Simulation summary

Within r2SCAN (VASP, unrelaxed, k points: 2, spin orbit: False), the In-for-Si substitution in layer 2 of a-Ti0.33(Si,Ge)0.67/Si0.5Ge0.5 interface sample 4 (site 1, NN: 1 Ge + 3 Si) is found to have a segregation energy from the bulk of -0.94 eV and a shift of the electron barrier of 0.304 eV.
hydrogen diffusion via the O–Si⁴⁺–O path around site 30 (∠Si–O–Si = 153° and 157°) in model B of the +1.0%-strained Si(001)/SiO2 interface was studied in HSE06 (CP2K, on relaxed structures, cutoff ry: 1400, mesh: 1), where its formation energy relative to the atom in crystalline Si equals 0.09 eV.
indium incorporated interstitially in an amorphous Ti0.50Ge0.50 film contacting Ge (site 3 of sample 2, with 2 titanium and 8 germanium neighbors) was studied in r2SCAN (our DFT code, on VASP's structure, k points: 4), where its segregation energy from the bulk equals 0.01 eV and its shift of the electron barrier equals -0.072 eV.
a Σ13(320) grain boundary in Cu with substitutional S at the loose site was studied in r2SCAN (our DFT code, on a learned potential's structure, cutoff ev: 500, lead ang: 26, mesh ang: 30, transmission mesh ang: 130), where its specific resistance equals 0.733 fΩ m².
Within HSE06 (VASP, on relaxed structures), the As atom moving along O-Si⁴⁺-O around site no. 14 (Si-O-Si bridges of 139° and 118°) at the interface between Si(111) and SiO2 in structural model A under a strain of +0.1% is found to have a formation energy relative to the atom in crystalline Si of 1.66 eV.
Within RPA (VASP), O/Ta(1 ML)/Nb(110) is found to have a O adsorption energy from 1/2 to 1 ML of -3.99 eV.
B migration along O-Si⁴⁺-O in a-SiO2 (model B, around site 1, Si-O-Si angles 117° and 130°) was studied in HSE06 (CP2K, on relaxed structures, cutoff ry: 1200, force limit: 0.015), where its formation energy relative to the atom in crystalline Si equals 3.07 eV.
carbon incorporated interstitially in an amorphous Ti0.50(Si,Ge)0.50 film contacting Si0.5Ge0.5 (site 3 of sample 3, with 3 titanium, 3 germanium and 1 silicon neighbors) was studied in DFT (r2SCAN), where its volume added by the dopant equals 3.72 Å³, its energy left once the dopant is taken out equals 0.0014 eV and its volume change left once the dopant is taken out, in size equals 0.035 Å³.
Within r2SCAN (VASP), oxygen adsorbed on a single atomic layer of palladium on platinum (111) after a dose of 10 langmuir of O2 at 450 kelvin is found to have an adsorption energy of the last O atoms of -1.45 eV and a mean O adsorption energy of -1.44 eV.
Within r2SCAN (VASP, unrelaxed), the Se-for-Si substitution in layer 1 of a-Ti0.50Si0.50/Si interface sample 13 (site 2, NN: 2 Ti + 3 Si) is found to have a segregation energy from the bulk of -1.51 eV and a shift of the electron barrier of -0.215 eV.
Within r2SCAN (our DFT code, on a learned potential's structure, coarse mesh, spin orbit: True), W Σ5(100) twist GB + N_i (site 2) is found to have a segregation energy per defect of -3.35 eV and a boundary energy of 1.96 J/m².
Within DFT (r2SCAN), a (11-24) grain boundary in Ru with S in hole 1 is found to have a segregation energy per defect of -2.59 eV, a boundary energy of 0.65 J/m², an excess volume of 0.595 Å and a specific resistance of 0.669 fΩ m².
oxygen on a monolayer of Ir on Rh on Ir(111) at -3% strain was studied in r2SCAN (our DFT code, free layers: 2, k points: 12, layers: 4), where its O adsorption energy at 1/4 ML equals -1.61 eV.
S hopping along Si⁴⁺-N(for O)-Si⁴⁺ in amorphous SiO2, model B (across 1: Si-O-Si 114°) at -2.1% strain was studied in HSE06 (VASP, on a learned potential's structure), where its migration barrier equals 0.59 eV.
Within DFT (r2SCAN), Se in a void of the film (site 1, with 1 Ti, 4 Ge and 4 Si as neighbours) at a contact of amorphous Ti0.50(Si,Ge)0.50 on Si0.5Ge0.5, sample 3 is found to have a volume added by the dopant of 28.6 Å³, an energy left once the dopant is taken out of -0.00048 eV and a volume change left once the dopant is taken out, in size of 1.6 Å³.
O-covered Ag(111) under a strain of -4% was studied in BEEF-vdW (Quantum ESPRESSO, free layers: 3, k points: 12, layers: 6), where its O adsorption energy at 1/4 ML equals -0.36 eV and its change in work function at 1/4 ML equals 1.7 eV.